DFT results

LiIrIn2 (space group Fm-3m), (111)-oriented surface | r²SCAN | work function 3.6 eV
NbMn (space group Pm-3m), (110) surface, no spin | r²SCAN | work function 4.5 eV
Hf2Si (space group I4/mcm), (101)-oriented surface | GGA-PBEsol | work function 3.5 eV
LaPd3Pt2 (space group Cmmm), (010)-oriented surface | DFT-LDA | work function 3.4 eV
Fe4Co3 (space group R-3m), (10-17)-oriented surface | r²SCAN | work function 4.9 eV
Cr3Au5 (space group Cmmm), (221)-oriented surface | r²SCAN+rVV10 | work function 4.8 eV
Pd6B (space group C2/c), (001)-oriented surface | RPBE | work function 4.8 eV
Hf4NiIr (space group I422), (100)-oriented surface | r²SCAN | work function 3.8 eV
Y2AgHg (space group Fm-3m), (111)-oriented surface | r²SCAN | work function 3.0 eV
YTe3 (space group Cmcm), (010)-oriented surface | r²SCAN+rVV10 | work function 5.0 eV
KZrS2 (space group R-3m), (10-14)-oriented surface | r²SCAN | work function 2.7 eV
ScPt2In (space group Fm-3m), (110)-oriented surface | r²SCAN | work function 4.2 eV
LaAu2 (space group Imma), (011) surface | GGA-PBEsol | work function 3.2 eV
NdNi2Sb2 (space group I4/mmm), (105)-oriented surface, no spin | r²SCAN | work function 3.5 eV
ZrInSn (space group Cmcm), (021)-oriented surface | r²SCAN | work function 4.0 eV
ScPt2In7 (space group I4/mmm), (114)-oriented surface | r²SCAN | work function 4.2 eV